Calculated properties

With DFT (PBEsol), we obtain for the (100) surface of orthorhombic RuPt [Pmn21] (t_film = 8.2 Å) a density of states N(E) averaged over approximately EF ± 0.2 eV of 1.457 states/eV per atom. Calculations on orthorhombic ordered TiSi0.5Ge0.5 [Pmn21] with DFT (LDA) yield a density of states N(E) averaged over approximately EF ± 0.2 eV of 0.323 states/eV per atom. Calculations on the (001) surface of GaBi [P4/nmm] (9.4 Å film) with DFT (PBE) (remark: doubtful) yield a density of states N(E) averaged over approximately EF ± 0.2 eV of 0.296 states/eV per atom. With DFT (r2SCAN), we obtain for the (010) surface of orthorhombic FeCoNi [Imm2] (t_film = 8.8 Å) a density of states N(E) averaged over approximately EF ± 0.2 eV of 0.897 states/eV per atom, a spin polarization near the Fermi level of -70.07 % and a largest single-site spin moment (m_max) of 3.071 Bohr magnetons. Calculations on the (001) surface of Pt2Mo-type VNi2 (t_film = 11.1 Å) with DFT (LDA) yield a density of states N(E) averaged over approximately EF ± 0.2 eV of 1.161 states/eV per atom. Calculations on the (010) surface of orthorhombic Nb2GeS [Imm2] (t_film = 5.2 Å) with optB86b-vdW yield a density of states N(E) averaged over approximately EF ± 0.2 eV of 0.787 states/eV per atom. Calculations on the (001) surface of monoclinic WMoC [P21/c] (t_film = 6.1 Å) with DFT (PBE) yield a density of states N(E) averaged over approximately EF ± 0.2 eV of 0.729 states/eV per atom. Calculations on the (010) surface of orthorhombic Cs2ZrPAs [Immm] (t_film = 8.0 Å) with RPBE yield a density of states N(E) averaged over approximately EF ± 0.2 eV of 1.060 states/eV per atom.